Computed values

## silicon (100)-(2×1) surface passivated with one NH2 and one H per dimer, NH2 groups in a line on one side of the dimer row, reaction N-H* + SiMe3(NMe2) → N-SiMe3* + HNMe2 (first ligand exchange), surface supercell of 1.18 nm²
HSE06-D3(BJ)//r2SCAN+rVV10 results
remark: r2SCAN+rVV10 missed its lab check on barriers
activation barrier (from the adsorbed state): 1.26 eV
transition-state energy (relative to the separated reactants): 0.70 eV
reverse barrier (from the adsorbed products): 1.57 eV
overall barrier (largest rise from any state to a later one, desorption included): 1.26 eV

## amorphous SiO2 with 4.1 F per nm², reaction RuO4 → RuO4 (which only trades O with the surface, and is left with no bond to it), 1.45 nm² cell
optB88-vdW//r2SCAN+rVV10 results
remark: r2SCAN+rVV10 missed its lab check on barriers; one patch of a glass that a learned potential made; the slab has a lower form
activation barrier (from the adsorbed state): 2.37 eV
transition-state energy (relative to the separated reactants): 1.77 eV